Computed values

tetragonal CoMgLa2Sb in P4/mmm; r2SCAN+rVV10; magnitude of C_Q(Mg): 24.5 MHz; maximum magnesium nuclear quadrupole resonance (NQR) frequency: 7.34 MHz; V_zz at the Co nucleus: -16.3 ×10²¹ V/m²; EFG asymmetry (Co): 0.00; magnitude of C_Q(Co): 166 MHz; maximum cobalt nuclear quadrupole resonance (NQR) frequency: 35.5 MHz
rhombohedral MgBa2B6O12 in R-3; r2SCAN meta-GGA; magnitude of C_Q(Mg): 2.96 MHz; maximum magnesium nuclear quadrupole resonance (NQR) frequency: 0.888 MHz; V_zz at the B nucleus: 2.57 ×10²¹ V/m²; EFG asymmetry (B): 0.67; magnitude of C_Q(B): 2.53 MHz; maximum boron nuclear quadrupole resonance (NQR) frequency: 1.36 MHz
CaCu2Si in P63/mmc; r2SCAN meta-GGA; magnitude of C_Q(Cu): 28.3 MHz; maximum copper nuclear quadrupole resonance (NQR) frequency: 14.2 MHz; V_zz at the Si nucleus: 2.32 ×10²¹ V/m²; EFG asymmetry (Si): 0.00
tetragonal NiK2Cl5 in I4mm; r2SCAN+U+rVV10; magnitude of C_Q(Ni): 3.31 MHz; maximum nickel nuclear quadrupole resonance (NQR) frequency: 1.66 MHz
NaCoNbSe3 in P21/m; r2SCAN meta-GGA; magnitude of C_Q(Co): 55.5 MHz; maximum cobalt nuclear quadrupole resonance (NQR) frequency: 11.1 MHz; V_zz at the Nb nucleus: -5.53 ×10²¹ V/m²; EFG asymmetry (Nb): 0.35; magnitude of C_Q(Nb): 42.8 MHz; maximum niobium nuclear quadrupole resonance (NQR) frequency: 7.07 MHz
Pd8Sb2S in C2/m; r2SCAN meta-GGA; magnitude of C_Q(S): 2.46 MHz; maximum sulfur nuclear quadrupole resonance (NQR) frequency: 1.25 MHz
Cs2LiCr(CN)6 in P21/c; r2SCAN meta-GGA; magnitude of C_Q(Li): 0.017 MHz; maximum lithium nuclear quadrupole resonance (NQR) frequency: 0.009 MHz; V_zz at the Cr nucleus: -0.057 ×10²¹ V/m²; EFG asymmetry (Cr): 0.82; magnitude of C_Q(Cr): 0.208 MHz; maximum chromium nuclear quadrupole resonance (NQR) frequency: 0.115 MHz
LiHf(CO3)(PO4) in Pmn21; r2SCAN meta-GGA; magnitude of C_Q(Hf): 671 MHz; maximum hafnium nuclear quadrupole resonance (NQR) frequency: 143 MHz; V_zz at the C nucleus: 2.80 ×10²¹ V/m²; EFG asymmetry (C): 0.56; V_zz at the P nucleus: -1.52 ×10²¹ V/m²; EFG asymmetry (P): 0.62